DFT results

[HSE06 hybrid DFT] CsNaCdTe2 [I-4m2]: computed band gap E_g = 1.97 eV
[OFR2] ScCu4In [F-43m], +2.4% uniaxial strain along [001], other dimensions held: computed band gap E_g = 0.00 eV
[HSE06 hybrid DFT] Ga4N3P [Pm]: computed band gap E_g = 0.48 eV
[r2SCAN meta-GGA] Ba-Ga compound BaGa [R-3m], +3% uniaxial strain along [11-20]: computed band gap E_g = 0.00 eV
[HSE06 hybrid DFT] Pb3Sn2SeTe4 [I4mm], at 6 GPa (remark: doubtful: the gap is so narrow that the bands may be crossed or inverted): computed band gap E_g = 0.07 eV
[r2SCAN meta-GGA] cesium azide [R-3m]: computed band gap E_g = 4.26 eV
[r2SCAN meta-GGA] Ba2NiPdO6 (barium nickel palladium oxide) [P-3m1]: computed band gap E_g = 1.52 eV
[HSE06+D3(BJ)] GeSiC2 [P-6m2]: computed band gap E_g = 2.10 eV
[rVV10] MgAu2F8 (magnesium gold fluoride) [C2/m], -3% biaxial strain in the (001) plane: computed band gap E_g = 1.58 eV
[DFT-LDA] Ca2SnTe3 (calcium tin telluride) [Immm], +2% uniaxial strain along [010], other dimensions held: computed band gap E_g = 1.11 eV
[HSE06@PBE] RbLiSe (rubidium lithium selenide) [P4/nmm], on the lattice of KLiSe: computed band gap E_g = 3.73 eV
[rev-vdW-DF2] LaSc3InN5 (lanthanum scandium indium nitride) [Imm2]: computed band gap E_g = 0.22 eV
[GW (G₀W₀@r2SCAN)] AlBNP [Pmc2_1], -1.5% biaxial strain in the (100) plane: computed band gap E_g = 1.73 eV
[HSE06 hybrid DFT] BeCd3S4 [I-42m]: computed band gap E_g = 2.74 eV
[GGA-PBEsol] CrTiSiC3 [P3m1]: computed band gap E_g = 0.00 eV
[r2SCAN+rVV10] tin selenide [Fmm2], at 4 GPa: computed band gap E_g = 0.00 eV [experiment: SnSe (Pnma) at ambient pressure: band gap = 0.86 eV (300 K, indirect)]
[HSE06 hybrid DFT] Er2O2S [P-3m1]: computed band gap E_g = 3.63 eV
[GGA-PBEsol] TaNi2Si2 [Fmmm]: computed band gap E_g = 0.00 eV
[HSE06 hybrid DFT] 4H-zinc sulfide, -1.2% uniaxial strain along [11-20]: computed band gap E_g = 3.40 eV [experiment: unstrained ZnS (4H, P63mc): band gap = 3.85 eV]
[DFT-LDA] Sn2As2Te5 [P-3m1], +2% biaxial strain in the (0001) plane, other dimensions held: computed band gap E_g = 0.19 eV
[HSE06 hybrid DFT] TiZrB2 (titanium zirconium boride) [Amm2]: computed band gap E_g = 0.00 eV
[HSE12s] Zr3GeO8 [I-42m], +2% biaxial strain in the (110) plane, other dimensions held: computed band gap E_g = 5.87 eV
[DFT-LDA] V-Sn compound V2Sn [I4/mmm], +2% biaxial strain in the (100) plane: computed band gap E_g = 0.00 eV
[HSE06 hybrid DFT] ZrHfN2 [Pmmn]: computed band gap E_g = 0.00 eV